With TASK on r²SCAN geometries, we obtain for niobium-doped GeO<sub>2</sub> in the rutile (P42/mnm) structure (Nb on 2.08% of Ge sites, 7.5×10²⁰ Nb atoms per cm³) (periodic array of neutral dopants, at the undoped r2SCAN lattice, no spin-orbit coupling) (remark: not checked against measurements) a share of the conduction band edge on Nb of 0.2 % and a spin splitting of the conduction band edge (minority minus majority) of 0.007 eV.